DFT results

the gas-phase abstraction Si(CH3)3(N(CH3)2) + H → Si(CH2)(CH3)2(N(CH3)2) + H2 was studied in transition-state theory with Eckart tunneling on ωB97M-V//ωB97X-D3(BJ), where its base-10 logarithm of the limiting high-pressure rate constant k∞ in cm³ molecule⁻¹ s⁻¹ at 100 °C equals -15.7, its base-10 logarithm of the limiting high-pressure rate constant k∞ in cm³ molecule⁻¹ s⁻¹ at 200 °C equals -14.8, its base-10 logarithm of the limiting high-pressure rate constant k∞ in cm³ molecule⁻¹ s⁻¹ at 300 °C equals -14.1 and its base-10 logarithm of the limiting high-pressure rate constant k∞ in cm³ molecule⁻¹ s⁻¹ at 400 °C equals -13.6.
the gas-phase reaction Hf(MeCp)2(CH3)2 + cyclo[CH2SiH2CH2SiH2] → Hf(CH2SiH2CH2SiH2CH3)(MeCp)2(CH3) (second reactant: a molecular model of a carbosilane ring of two Si; surface modeled: a low-k organosilicate) was studied in transition-state theory with Eckart tunneling on r²SCAN-D4//ωB97X-D3(BJ) (remark: not checked against measurements; another of the model's groups binds in the highest saddle, which may lie too low), where its base-10 logarithm of the limiting high-pressure rate constant k∞ in cm³ molecule⁻¹ s⁻¹ at 100 °C equals -40.2, its base-10 logarithm of the limiting high-pressure rate constant k∞ in cm³ molecule⁻¹ s⁻¹ at 200 °C equals -35.4, its base-10 logarithm of the limiting high-pressure rate constant k∞ in cm³ molecule⁻¹ s⁻¹ at 300 °C equals -32.3 and its base-10 logarithm of the limiting high-pressure rate constant k∞ in cm³ molecule⁻¹ s⁻¹ at 400 °C equals -30.0.
the gas-phase protolysis Rh(acac)(cod) + N2H4 → Rh(NH2NH)(cod) + Hacac (Hacac: acetylacetone (enol), acac: acetylacetonate, cod: 1,5-cyclooctadiene) was studied in transition-state theory with Eckart tunneling on r²SCAN-D4//ωB97X-D3(BJ) (remark: the same calculation in ωB97M-V missed its lab check on rates), where its base-10 logarithm of the limiting high-pressure rate constant k∞ in cm³ molecule⁻¹ s⁻¹ at 100 °C equals -22.8, its base-10 logarithm of the limiting high-pressure rate constant k∞ in cm³ molecule⁻¹ s⁻¹ at 200 °C equals -21.1, its base-10 logarithm of the limiting high-pressure rate constant k∞ in cm³ molecule⁻¹ s⁻¹ at 300 °C equals -19.9 and its base-10 logarithm of the limiting high-pressure rate constant k∞ in cm³ molecule⁻¹ s⁻¹ at 400 °C equals -19.1.
Within transition-state theory with Eckart tunneling on r²SCAN-D4//ωB97X-D3(BJ), the gas-phase formation of SiCl3OCH(CH3)2 and H2 from SiHCl3 and CH3CH(CH3)OH by protonolysis (remark: the same calculation in ωB97M-V missed its lab check on rates) is found to have a base-10 logarithm of the limiting high-pressure rate constant k∞ in cm³ molecule⁻¹ s⁻¹ at 100 °C of -28.3, a base-10 logarithm of the limiting high-pressure rate constant k∞ in cm³ molecule⁻¹ s⁻¹ at 200 °C of -25.7, a base-10 logarithm of the limiting high-pressure rate constant k∞ in cm³ molecule⁻¹ s⁻¹ at 300 °C of -24.0 and a base-10 logarithm of the limiting high-pressure rate constant k∞ in cm³ molecule⁻¹ s⁻¹ at 400 °C of -22.7.
the gas-phase ligand-exchange reaction MoCl5 + SiH3N(CH3)2 → Mo(N(CH3)2)Cl4 + SiH3Cl was studied in transition-state theory with Eckart tunneling on PBE0-D3(BJ)//ωB97X-D3(BJ) (remark: not checked against measurements; overstated, as the saddle lies below the reactants), where its base-10 logarithm of the limiting high-pressure rate constant k∞ in cm³ molecule⁻¹ s⁻¹ at 100 °C equals -17.8, its base-10 logarithm of the limiting high-pressure rate constant k∞ in cm³ molecule⁻¹ s⁻¹ at 200 °C equals -17.6, its base-10 logarithm of the limiting high-pressure rate constant k∞ in cm³ molecule⁻¹ s⁻¹ at 300 °C equals -17.4 and its base-10 logarithm of the limiting high-pressure rate constant k∞ in cm³ molecule⁻¹ s⁻¹ at 400 °C equals -17.3.
Within transition-state theory with Eckart tunneling on r²SCAN-D4//ωB97X-D3(BJ), the bimolecular gas-phase abstraction step H + NbF5 → NbF4 + HF (remark: not checked against measurements) is found to have a base-10 logarithm of the limiting high-pressure rate constant k∞ in cm³ molecule⁻¹ s⁻¹ at 100 °C of -16.4, a base-10 logarithm of the limiting high-pressure rate constant k∞ in cm³ molecule⁻¹ s⁻¹ at 200 °C of -15.1, a base-10 logarithm of the limiting high-pressure rate constant k∞ in cm³ molecule⁻¹ s⁻¹ at 300 °C of -14.3 and a base-10 logarithm of the limiting high-pressure rate constant k∞ in cm³ molecule⁻¹ s⁻¹ at 400 °C of -13.7.
the gas-phase abstraction Ir(acac)(cod) + H → Ir(CH3C(O)CHC(CH2)O)(cod) + H2 (acac: acetylacetonate, cod: 1,5-cyclooctadiene) was studied in transition-state theory with Eckart tunneling on ωB97M-V//ωB97X-D3(BJ) (remark: not checked against measurements), where its base-10 logarithm of the limiting high-pressure rate constant k∞ in cm³ molecule⁻¹ s⁻¹ at 100 °C equals -14.8, its base-10 logarithm of the limiting high-pressure rate constant k∞ in cm³ molecule⁻¹ s⁻¹ at 200 °C equals -14.0, its base-10 logarithm of the limiting high-pressure rate constant k∞ in cm³ molecule⁻¹ s⁻¹ at 300 °C equals -13.4 and its base-10 logarithm of the limiting high-pressure rate constant k∞ in cm³ molecule⁻¹ s⁻¹ at 400 °C equals -13.0.
the gas-phase silylation ZrF4 + Si2H6 → Zr(SiH3)F3 + SiH3F was studied in transition-state theory with Eckart tunneling on CCSD(T)//ωB97X-D3(BJ) (remark: not checked against measurements; its basis overbinds saddles with such heavy atoms, so the barrier is probably too low), where its base-10 logarithm of the limiting high-pressure rate constant k∞ in cm³ molecule⁻¹ s⁻¹ at 100 °C equals -34.0, its base-10 logarithm of the limiting high-pressure rate constant k∞ in cm³ molecule⁻¹ s⁻¹ at 200 °C equals -29.7, its base-10 logarithm of the limiting high-pressure rate constant k∞ in cm³ molecule⁻¹ s⁻¹ at 300 °C equals -26.9 and its base-10 logarithm of the limiting high-pressure rate constant k∞ in cm³ molecule⁻¹ s⁻¹ at 400 °C equals -24.9.